Computed values

[HSE06 on r2SCAN geometries] reduced-density amorphous InGaZnO4 (ρ = 5.24 g cm⁻³), O atom (bonded to 1 In, 1 Ga and 1 Zn; 3.56 Å from the defect) at an O vacancy (charge 0; the missing O was bonded to 1 Ga and 3 Zn; nearest metals Ga at 1.6 Å, Zn at 1.7 Å, Zn at 2.5 Å, Zn at 2.6 Å and Zn at 3.7 Å) (remark: such values missed their lab check; a learned potential made the glass): C_Q(¹⁷O) = 5.01 MHz